| formula | system | functional | remark | result |
|---|---|---|---|---|
| β-Si₃N₄(0001) surface with 6.0 NH₂ and 6.0 NH groups per nm² | N atom (in C4H14N3Zr; bonded to 2 H and Zr; accepting an H bond from N) of the adsorbed product of the step N-Zr(NMe2)3* + NH3 → N-Zr(NH2)(NMe2)2* + HNMe2 (earlier: Zr(NMe2)4 binds at N-H and loses NMe2 as HNMe2), coverage 0.67 per nm² | PBEsol ΔSCF on r2SCAN+rVV10 geometries | its lab check passed, but had no case like this; the product may have lower forms | binding energy Eb of the nitrogen 1s level with respect to the vacuum level of the surface without adsorbates (calibrated to one measured line) 401.13 eV; N 1s chemical shift referenced to the substrate's own N 1s line 0.58 eV |
| SiO₂ (amorphous, dried, strained and exposed Si, free OH: 1.4/nm²) | N atom (in C6H18MoN3; bonded to 2 C and Mo; one of 3 alike) of reacted Mo(NMe2)4 (split into C6H18MoN3 (on O) and C2H6N (on Si)), coverage 0.69 per nm² | PBEsol ΔSCF on r2SCAN+rVV10 geometries | its lab check passed, but had no case like this; one small patch, and a learned potential made the glass; the surface is metastable, as it has a lower form; other products may be lower | binding energy Eb of the nitrogen 1s level with respect to the vacuum level of the surface without adsorbates (calibrated to one measured line) 403.52 eV |